DFT results

GaAlSb₂ (I-42d) was studied in MS0, where its electron band mass equals 0.16 mₑ.
Nb2Si3C5 (P3m1) was studied in rev-vdW-DF2, where its DOS within ~0.4 eV of EF equals 0.345 states/eV per atom.
A neutral vacancy on the Te sublattice (V_Te) (site 2 of 4) in MgCd₅S₂Te₄ (P1) (24-atom host supercell, chemical potentials taken from the elemental phases) was studied in LAK (remark: doubtful: it includes the strain energy of another functional's geometry), where its formation energy E_f equals 1.57 eV.
Within DFT (LDA), a neutral Sb self-interstitial (Sbᵢ) in Sc₁₀Sb₃As₃ (P-62m) (32-atom supercell) is found to have a DOS within ~0.4 eV of EF of 0.810 states/eV per atom.